Simulation summary

DFT-r2SCAN run on LiTlS2 (Pna21) finished: magnetic moment = 0.00 μB/atom
r2SCAN+U run on NiMnO2 (R-3m, No. 166) finished: magnetic moment = 0.00 μB/atom
DFT-r2SCAN run on CeRhAs (Pnma, No. 62) finished: magnetic moment = 0.00 μB/atom
DFT-r2SCAN run on LuPt5P (P4/mmm, No. 123) finished: magnetic moment = 0.00 μB/atom
DFT-r2SCAN run on MnCu2Zn (F-43m) finished: magnetic moment = 0.96 μB/atom
DFT-r2SCAN run on NiZrF6 (Fm-3m) finished: magnetic moment = 0.00 μB/atom
DFT-r2SCAN run on Rb2Au3 (R-3m, No. 166) finished: magnetic moment = 0.00 μB/atom
DFT-r2SCAN run on MnO2 (P-31m, No. 162) finished: magnetic moment = 0.00 μB/atom
r2SCAN+rVV10 run on (NH2S2Cl)2(S2Cl2)(Cl2)2 (C2, No. 5) finished: magnetic moment = 0.00 μB/atom
DFT-PBE run on H6Si2O (I41md, No. 109) finished: magnetic moment = 0.00 μB/atom
DFT-r2SCAN run on LaOHSe (P4/nmm, No. 129) finished: magnetic moment = 0.00 μB/atom
r2SCAN+U run on BaNi3O6 (C2/m, No. 12) finished: magnetic moment = 0.00 μB/atom